compound	system	theory	remark	result
amorphous SiO2 surface bearing 4.1 OH groups per nm²	reaction O-[C8H11O2Si]* + HfCl4 → O-HfCl3* + [C8H11O2Si]Cl at a full inhibitor layer of trimethoxy(phenyl)silane (bound by SiPh(OMe)3 + H* → SiC8H11O2* + CH4O; 2.1 per nm²), less one molecule per cell,, 1.45 nm² cell, gas at 10 Pa	transition-state theory on optB88-vdW//r2SCAN+rVV10	not checked against measurements; one patch of a glass that a learned potential made; the reference layer relaxed to a lower form; the slab has a lower form; with estimated vibrations	base-10 logarithm of the unimolecular rate constant from the adsorbed state in s⁻¹ at 250 °C -9.5
I2 stacking fault on (0001) in a random wurtzite Ga0.833In0.167N alloy	without segregation	r²SCAN	-	dilatation normal to the fault 0.014 angstrom
bare monoclinic HfO2(-111)	surface Hf atom (bonded to 6 O, and to 2 C of the adsorbate; 1.1 Å below the adsorbate-free surface's top heavy atom) beside intact adsorbed C2H4, coverage 0.76 per nm²	r2SCAN on r2SCAN+rVV10 geometries	-	Bader atomic charge q(Hf) in the electronic ground state 2.62 e; Q_Bader of Hf (final state, incl. core-hole charge) 2.73 e
hydroxylated (0001) surface of wurtzite ZnO with 5.6 bridging OH groups per nm²	surface O atom (bonded to H and Zn, and to Mo of the adsorbate; 0.7 Å above the adsorbate-free surface's top heavy atom) beside the adsorbed product of the step O-H* + MoO2Cl2 → O-MoO2Cl* + HCl, coverage 0.92 per nm²	r2SCAN+rVV10	the slab has an unscreened polarization field; the product may have lower forms	d_O-H 0.97 angstrom; d_O-Zn 2.07 angstrom; interatomic distance of the O-Mo bond (substrate to adsorbate) 2.04 angstrom
the aqueous cleavage of the Si-Cl bond of Si(OH)3-Cl by acid hydrolysis with H3O⁺	3 further explicit waters, etchant at 1 mol/L, associative path	r2SCAN-D4/SMD//B3LYP-D4	this method missed its lab check; probably too high, as the hydronium must stay beside the bond	Gibbs free energy of association of the separated reactants into the reactant complex at 25 °C 26.0 kJ/mol; Gibbs free energy of the first transition state (Si-O bond formation) relative to the separated reactants at 25 °C 63.4 kJ/mol; G(adduct intermediate) − G(separated reactants) at 25 °C 54.5 kJ/mol; relative Gibbs energy of TS2 (Si-Cl cleavage and H transfer, 25 °C, separated reactants = 0) 48.6 kJ/mol; Gibbs energy ΔG of the post-reactive complex relative to the reactants at infinite separation (25 °C) 18.2 kJ/mol
layered hexagonal (held flat) Al0.67Sc0.33N with B on 16.7% of the cation sites	clamped to the wurtzite phase's (0001) plane at -1% biaxial strain, one quasi-random Al24Sc16B8N48 cell	LDA	not checked against measurements	energy difference from the wurtzite film, E − E_film(wurtzite) 200.3 meV per formula unit
B-O bond-breaking reaction in wet etching of borosilicate glass (modeled as a B(OH)2-OSi(OH)3 cluster) by aqueous HF2⁻	3 further explicit waters, etchant at 1 mol/L, associative path	PBE0-D3(BJ)/SMD//B3LYP-D4	this method missed its lab check	Gibbs energy ΔG of the post-reactive complex relative to the reactants at infinite separation (25 °C) 8.4 kJ/mol
the reactant complex of the gas-phase protolysis BCl3 + HCOOH → BCl2OCHO + HCl	singlet	ωB97M-V//ωB97X-D3(BJ)	not checked against measurements	enthalpy relative to the separated reactants at 298 K -42.2 kJ/mol
amorphous In-Ga-Zn oxide (In:Ga:Zn = 2:2:1)	O atom (neighbours Ga at 1.82 Å (which has 4 O), Ga at 1.88 Å (6 O), Ga at 2.07 Å (5 O); 2.54 Å from the defect) at interstitial H (charge -1; as H on metal; nearest metals Ga at 1.8 Å, In at 2.0 Å, In at 2.7 Å, In at 3.0 Å and Ga at 3.0 Å)	r²SCAN	not checked against measurements; a learned potential made the glass; usually not the lowest form at this charge; without the cell's charged background, about 0.2 eV higher per unit of positive charge; with the core hole its sign may differ	O 1s XPS binding energy shift (initial-state approximation) referenced to the mean of all O sites in the defect-free film -0.33 eV; O 1s BE shift (initial state only, same atom, defective minus pristine) -0.47 eV
amorphous InGaZnO4 quenched at 3 K/ps	O atom (bonded to 2 In and 1 Ga; 3.88 Å from the defect) at an O vacancy (charge +2; the missing O was bonded to 2 Ga and 1 Zn; nearest metals Ga at 1.9 Å, Zn at 1.9 Å, Ga at 2.0 Å, Zn at 3.2 Å and Zn at 3.3 Å)	r²SCAN	such values missed their lab check; a learned potential made the glass	¹⁷O C_Q 5.38 MHz; EFG asymmetry parameter η 0.66
NH3 adsorbed on Ru(0001) with a precoverage of 2.0 CH2CHCHCH2 nm⁻²	1.02 nm² cell	RPBE//rev-vdW-DF2	the same calculation in rev-vdW-DF2 missed its lab check on clean surfaces	adsorption energy, with more negative values meaning stronger binding -0.19 eV; ΔΔE_ads vs. clean surface (positive = weaker binding) 0.45 eV
PbTiO3 perovskite	stress-free, space group P4mm, pseudocubic axes a ≤ b ≤ c	LDA	not checked against measurements; functionals give different forms of the perovskite cell	average bond angle at the anions bridging octahedra 168.6 degrees